Calculated properties

r²SCAN run on cubic LaYOs4 [F-43m], 1/1 superlattice finished: heat of formation = -0.13 eV per atom
PBEsol run on rhombohedral VCoNiSi3 [R3m] finished: cell volume per atom = 12.9 Å^3/atom
PET-OMat-S (machine-learned potential) run on orthorhombic MoWCr2Ni2 [Pmma], 2/2 superlattice finished: heat of formation = 0.05 eV per atom
PBEsol run on hexagonal Rb2Zn2AsP [P-6m2], 1/1 superlattice finished: calculated band gap E_g = 0.39 eV
WC+SOC run on trigonal In8BiSb [P-3m1], 1/1 superlattice (remark: doubtful: differences from other cells or methods may come from unequal k-meshes, smearings or other settings) finished: electronic density of states near the Fermi level (within about 0.4 eV) = 0.491 states/eV per atom
BEEF-vdW run on rhombohedral VGeO2 [R-3m] (remark: doubtful: it includes the strain energy of another functional's geometry) finished: heat of formation = -1.64 eV per atom
PBEsol run on tetragonal Si2SnGe [P-4m2], 1/1 superlattice finished: bulk modulus K = 69 GPa
r²SCAN run on tetragonal Ta4AuGa [I422] finished: heat of formation = -0.11 eV per atom